Within r²SCAN, GaNaH₄ in Cmcm is found to have a calculated bandgap of 5.2 eV.